Dy<sub>3</sub>BiO<sub>3</sub> [P-1, #2] by DFT (r2SCAN) -> density ρ 8.48 g/cc, energy above the convex hull of competing phases -11 meV/atom
NaNi3O6 [C2/m] by r2SCAN+U -> density ρ 4.38 g/cc, energy above the convex hull of competing phases 76 meV/atom
HoCoSi [Pnma, #62] by DFT-PBEsol -> density ρ 8.88 g/cc, Fermi-level density of states 0.52 per eV per atom
Ca<sub>4</sub>CoHf<sub>5</sub>Ti<sub>5</sub>SbO<sub>28</sub> [P1, #1] by r2SCAN+rVV10 -> density ρ 6.33 g/cc, energy above the convex hull of competing phases 16 meV/atom, cohesive energy of the solid 6.85 eV per atom
Ti2O2N [P-3m1] by DFT (r2SCAN) -> density ρ 4.35 g/cc, cohesive energy of the solid 6.60 eV per atom, Fermi-level density of states 0.428 per eV per atom
TiNi<sub>3</sub> [P6<sub>3</sub>/mmc, #194] by DFT (r2SCAN) -> density ρ 8.16 g/cc, energy above the convex hull of competing phases 15 meV/atom, cohesive energy of the solid 5.11 eV per atom, Fermi-level density of states 0.28 per eV per atom
ScMoC<sub>2</sub> [R-3m, #166] by DFT (r2SCAN) -> density ρ 6.18 g/cc, energy above the convex hull of competing phases 1 meV/atom, cohesive energy of the solid 6.68 eV per atom, Fermi-level density of states 0.46 per eV per atom
Ca<sub>2</sub>Th<sub>2</sub>N<sub>3</sub> [R-3m, #166] by optB86b-vdW -> density ρ 7.07 g/cc, energy above the convex hull of competing phases 26 meV/atom, Fermi-level density of states 0.39 per eV per atom
Chevrel-phase MgMo3Se4 [P-1] by DFT (r2SCAN) -> density ρ 6.24 g/cc, energy above the convex hull of competing phases -2 meV/atom, cohesive energy of the solid 4.38 eV per atom
sapphire (alumina) by DFT (r2SCAN) -> density ρ 3.99 g/cc, energy above the convex hull of competing phases -313 meV/atom, cohesive energy of the solid 6.45 eV per atom [measured: density = 3.97 g/cm³ (α, theoretical density), cohesive energy = 731 kcal/mol (corundum)]
HfTiN<sub>2</sub> [I4<sub>1</sub>/amd, #141] by DFT-PBEsol -> density ρ 10.10 g/cc, energy above the convex hull of competing phases 40 meV/atom, Fermi-level density of states 0.38 per eV per atom
palladium dioxide (PdO<sub>2</sub>) [Pnma, #62] by rev-vdW-DF2 -> density ρ 6.93 g/cc, energy above the convex hull of competing phases 10 meV/atom [measured: PdO2 (rutile, P42/mnm): density = 7.44 g/cm³ (powder, pycnometric)]